Computed values

| Crystal | Space group | Case | Method | Result |
|---|---|---|---|---|
| Ir₅Ta₃ | Amm2, No. 38 | under 3 GPa pressure | PBEsol | theoretical energy band gap 0.00 eV |
| Ga₂SrB₂O₇ | R32, No. 155 | - | MACE-MPA-0 (machine-learned potential) | formation enthalpy -2.51 eV per atom |
| BiLi₂RbBr₅Cl | P1, No. 1 | - | DD-r²SCANH | theoretical energy band gap 5.69 eV |
| AuCuPd₂V₆ | Amm2, No. 38 | - | r²SCAN+SOC | formation enthalpy -0.14 eV per atom |